Calculated properties

crystal & system & functional & WBI of the forming Ga–Cl bond \\
\hline
first transition state for Ga–O bond cleavage in GaF2(H2O)-OGa(OH)2(H2O) (Ga2O3 cluster model) by HCl in water & 3 further explicit waters, etchant at 1 mol/L, its parts already together, a path on which the metal first binds the new group; at this point: Ga-Cl forms & ωB97M-V/SMD//B3LYP-D4 & 0.20 \\